Calculations on a vacancy of Ga next to a vacancy of N in wurtzite GaN (P63mc) (charge +1, spin 1/2, about C1 symmetry, nucleus: N with 4 Ga at 1.95 Å, 2.98 Å from the atom with the most spin) with DFT-HSE06 yield an isotropic ¹⁴N hfcc of 4.29 MHz, a nitrogen-14 anisotropic hyperfine parameter (A∥ − a)/2 of 2.15 MHz, a quadrupolar coupling constant CQ for nitrogen-14 of -0.12 MHz, an EFG asymmetry parameter η of 0.67, a Voronoi spin population of the atom of 0.037 electrons and a s contribution to the site's PAW-sphere spin magnetisation of 0.002 electrons.
With PBEsol on HSE06 geometries, we obtain for a Sb substitutional on N (SbN) in beta-silicon nitride (charge -1, spin 1/2, on the N site with 3 Si at a mean 1.74 Å, about Cs symmetry, nucleus: N with 3 Si at 1.73 to 1.77 Å, 3.09 Å from the atom with the most spin) (remark: this charge is never the stable one) an isotropic ¹⁴N hfcc of 23.6 MHz, a nitrogen-14 anisotropic hyperfine parameter (A∥ − a)/2 of 1.66 MHz, a quadrupolar coupling constant CQ for nitrogen-14 of -2.10 MHz and a Voronoi spin population of the atom of 0.054 electrons.
Calculations on a B substitutional on Al complexed with a vacant Al site (BAl–VAl) in aluminum nitride (charge -2, spin 1/2, about C1 symmetry, nucleus: N with 4 Al at 1.88 to 1.90 Å, 2.91 Å from the atom with the most spin) with DFT-HSE06 yield an isotropic ¹⁴N hfcc of 2.64 MHz, a nitrogen-14 anisotropic hyperfine parameter (A∥ − a)/2 of 1.40 MHz, a quadrupolar coupling constant CQ for nitrogen-14 of -0.07 MHz, a Voronoi spin population of the atom of 0.022 electrons, a s contribution to the site's PAW-sphere spin magnetisation of 0.001 electrons and a p-projected spin magnetization within the atom's PAW sphere of 0.016 electrons.
With PBEsol on HSE06 geometries, we obtain for a vacant O site complexed with the H interstitial (Va_O–H_i) in sinoite (disilicon dinitride oxide) (charge -2, spin 1/2, about C1 symmetry, nucleus: N with 3 Si at 1.70 to 1.83 Å, 3.46 Å from the atom with the most spin) an isotropic ¹⁴N hfcc of 40.8 MHz, a nitrogen-14 anisotropic hyperfine parameter (A∥ − a)/2 of 1.66 MHz, a quadrupolar coupling constant CQ for nitrogen-14 of -1.99 MHz and a Voronoi spin population of the atom of 0.054 electrons.